[HSE06 on r²SCAN geometries] a-In₂O₃, O atom (bonded to 4 In; 2.78 Å from the defect) at an O vacancy (charge +2; the missing O was bonded to 4 In; nearest metals In at 2.2 Å, In at 2.5 Å, In at 2.9 Å, In at 3.0 Å and In at 3.6 Å) (remark: such values missed their lab check; a learned potential made the glass; the sign means little, as η is near 1): NQCC C_Q for ¹⁷O = -2.77 MHz
[r²SCAN on r²SCAN+rVV10 geometries] free-standing (001)-cut membrane of rutile-structured TiO₂ (P42/mnm) comprising 10 cationic layers, double-sided adsorption, 4 H₂O per side per (2×2) cell of 84 Å² (remark: the same calculation in r2SCAN+rVV10 missed its lab check): surface energy γ (mean of both faces, relative to the crystal and free H2O at 0 K) = 0.35 J/m2, E_ads per H₂O on the clean slab (negative if exothermic) = -1.425 eV
[ωB97M-V/C-PCM//B3LYP-D4] the aqueous oxidation of the Si-Si bond of Si(SiH3)(PH2)(OH)-SiH3 (a cluster model of silicon with phosphorus) by HO2⁻, 3 further explicit waters, etchant at 1 mol/L, multistep oxidation (remark: this method missed its lab check; the change with temperature is unreliable): log10 of the Eyring rate constant per bond (s⁻¹) at 80 °C and 1 M etchant = 7.9
[HSE06] HfSiO4 (space group I41/amd), F on O's site, in its lowest form at each charge (remark: a doubtful state; not checked against measurements): change in charged-state formation energy at E_F = VBM, q = -1, hydrostatic ΔV/V = -1.5% = 102 meV, change in charged-state formation energy at E_F = VBM, q = -1, hydrostatic ΔV/V = +1.5% = -113 meV, ΔE_form (-2% biaxial strain, (001) plane, q = -1, E_F at VBM) = -6 meV, ΔE_form (+2% biaxial strain, (001) plane, q = -1, E_F at VBM) = -21 meV, change in defect formation energy at -1% strain under uniaxial stress along [100] for charge state -1, most favorable orientation, Fermi level at the VBM = -17 meV, change in defect formation energy at +1% strain under uniaxial stress along [100] for charge state -1, most favorable orientation, Fermi level at the VBM = -23 meV
[r2SCAN] Si(001)/Si₄O₅N₂ interface, Si dangling bond (backed by three Si, a centre of the Pb family) near the interface, 0.9 Å into the Si from interface 1, total charge +1, reaction: Si-H → bare Si + H in a nearby bond (remark: one path at one site in one model; the products have a lower arrangement; only H's modes are counted; the same calculation in HSE06 missed its lab check): change in forward barrier height due to zero-point energy, for hydrogen = -0.082 eV, forward-barrier shift from zero-point motion with deuterium = -0.058 eV, zero-point energy correction to the reverse barrier for hydrogen = -0.056 eV, zero-point energy correction to the reverse barrier for deuterium = -0.039 eV, zero-point vibrational energy (ZPVE) correction to the energy of reaction, with H = -0.027 eV, ΔZPE of reaction for D = -0.019 eV
[PBE0-D3(BJ)//ωB97X-D3(BJ)] gas-phase dissociative ionization e⁻ + RuCpMe → RuCp⁺ + CH3 + 2 e⁻ (remark: not checked against measurements): thermodynamic threshold energy at 0 K = 8.61 eV
[r²SCAN ΔSCF on r²SCAN+rVV10 geometries] bare Ir(111), O atom (bonded to C, and to Ir of the surface) of intact adsorbed CoCp(CO)2, coverage 0.98 per nm² (remark: not checked against measurements; partly dissociated, with a bond stretched by over 18%; at best metastable, as a reacted form is lower): core-level O 1s binding-energy shift (relative to O bonded to C in gaseous CoCp(CO)2, after adding the adsorbate-free surface's work function) = -3.07 eV, initial-state part of the O 1s shift (relative to O bonded to C in gaseous CoCp(CO)2, after adding the adsorbate-free surface's work function) = 0.28 eV, final-state (screening) part of the O 1s shift (relative to O bonded to C in gaseous CoCp(CO)2, after adding the adsorbate-free surface's work function) = -3.35 eV
[PBEsol] cubic NiSi₂ (space group #225), Si lattice sites left vacant at random, 18% of Si sites, equivalent to 12.1 per 100 total lattice sites (remark: not fully relaxed): typical spacing from one nickel atom to the closest other nickel atom = 3.45 Å, typical distance d(Ni–Si) to the closest Si atom = 2.26 Å, typical spacing from one silicon atom to the closest other silicon atom = 2.57 Å
[PBEsol + defect scattering theory] orthorhombic IrSi (space group #62), antisite Si on the Ir sublattice (remark: not checked against measurements; the crystal distorts easily, so it may depend on the cell; only the initial slope, as a whole at.% may add far less; may not be converged with the cell's size; may depend on the cell's size): direction-averaged residual resistivity per atomic percent in the dilute limit = 149 μΩ cm per at.%
[harmonic transition-state theory on RPBE//rev-vdW-DF2] AlH₂(CH₂CHCH₂)* dissociation into AlH₂* and CH₂CHCH₂* on the Al/Ni-terminated NiAl(110) surface: log10 k_fwd (s⁻¹) at 200 °C = 2.3, log10 k_fwd (s⁻¹) at 300 °C = 4.0, log10 k_fwd (s⁻¹) at 400 °C = 5.2, log10 of the reverse rate constant in s⁻¹ at 300 °C, per site at unit coverages = 8.4, log10 of the reactive sticking probability at 300 °C = -2.9
[PBE0-D3(BJ)//ωB97X-D3(BJ)] the gas-phase ion-pair formation e⁻ + BMe2(NMe3) → BMe2⁻ + NMe3⁺ + e⁻ (remark: not checked against measurements): thermodynamic threshold energy at 0 K = 8.72 eV
[CCSD(T)//ωB97X-D3(BJ)] gas-phase electron-impact dissociative ionization e + Si(GeH₃)Cl₃ → SiCl₃⁺ + GeH₃ + 2e (remark: not checked against measurements): thermodynamic threshold energy at 0 K = 11.03 eV
[rev-vdW-DF2] hexagonal Hf (space group #194): cohesive energy E_c = 6.48 eV atom⁻¹ [measured: Hf (hexagonal, P63/mmc): cohesive energy 6.44 eV per atom]
[optB86b-vdW on r²SCAN geometries] TaC (space group Fm-3m), Zn on Ta's site, rich limits set by the pure elements or spontaneous vacancies, ignoring other compounds (remark: not checked against measurements): Zn impurity formation energy in the Ta-rich limit, referenced to bulk Zn = 2.86 eV, Zn impurity formation energy in the C-rich limit, referenced to bulk Zn = 2.26 eV
[r²SCAN on r²SCAN+rVV10 geometries] phosphosilicate glass (PSG) with P:Si = 1:8 (Si₃₂P₄O₇₄ model), one Ar atom, lowest-energy site in one cell, centered 3.31 Å from the nearest atom of the pristine glass, shortest contact Ar–O 3.32 Å (remark: not checked against measurements; the glass is a bond-switching model): ΔE_sol (free gas → dissolved state, negative if exothermic) = -0.09 eV
[transition-state theory on optB88-vdW//r²SCAN+rVV10] non-crystalline SiO₂ with 4.1 surface OH groups per square nanometer, H2 adsorbed on a full inhibitor layer of hexamethyldisilazane (bound by SiMe3(NHSiMe3) + H* → SiC3H9* + SiC3H11N; 2.8 per nm²), A = 1.45 nm², P = 10 Pa (remark: r2SCAN+rVV10 missed its lab check on layers' densities and losses; one patch of a glass that a learned potential made; the slab has a lower form): log10 θ_eq of the intact molecule at 250 °C, neglecting reactions = -6.4